- Co3IrAl2Ga2 (Pmmm): HSE06 hybrid DFT magnetic moment 0.36 μB per atom
- VPt3S2Se6 (Pm): DFT-LDA magnetic moment 0.11 μB per atom
- manganese germanide MnGe (P6/mmm), (10-10)-oriented surface, 11.6 Å thick: HSE06 hybrid DFT magnetic moment 1.57 μB per atom
- Fe2Co3Pd3 intermetallic (P3m1), (11-20)-oriented surface, 5.3 Å thick: DFT (PBEsol) magnetic moment 1.49 μB per atom
- HfTiFeIr intermetallic (F-43m), (110)-oriented surface, 4.4 Å thick: MS-PBEl (remark: doubtful) magnetic moment 0.20 μB per atom
- zirconium cobalt phosphide ZrCo4P2 (P42/mnm), (001)-oriented surface, 3.5 Å thick: HSE06 hybrid DFT magnetic moment 0.86 μB per atom
- Sc4Co2Au intermetallic, (0001) slab, ca. 14 Å thick, in the ordered crystal's own setting, outermost Sc sites occupied by Ti: r2SCAN meta-GGA (remark: doubtful: the run may have ended in a false, metastable or unconverged electronic or spin state) magnetic moment 0.11 μB per atom
- Co4Pd (R-3m), (11-20) surface, 7.6 Å film: r2SCAN meta-GGA magnetic moment 1.58 μB per atom
- strontium lanthanum nickel oxide SrLaNiO4 (I4mm), (100)-oriented surface, 9.5 Å thick: DFT (PBEsol) magnetic moment 0.11 μB per atom
- manganese nickel gold nitride Mn4NiAuN2 (P-6m2): HSE06 hybrid DFT magnetic moment 1.65 μB per atom
- hafnium manganese oxide HfMnO4 (P2/c), (010)-oriented surface, 15.4 Å thick: DFT (PBEsol) (remark: not the ground state) magnetic moment 0.50 μB per atom
- Y2RuCo intermetallic (Fm-3m), (110)-oriented surface, 7.1 Å thick: HSE12s magnetic moment 0.46 μB per atom